Calculations on the band of the bend of OH bonded to Si (the lower in wavenumber of 2 such; one mode per cell) at the reacting site before the step O-Ru(C5H5)* + H2O → O-Ru(OH)* + CpH (earlier: RuCp2 binds at O-H and loses Cp as CpH) on α-cristobalite SiO2(101) with a single-silanol density of 4.9 nm⁻² (cell covering 1.6 square nanometres) with PBEsol (remark: not checked against measurements) yield an out-of-plane IR intensity per cell of 84 km/mol.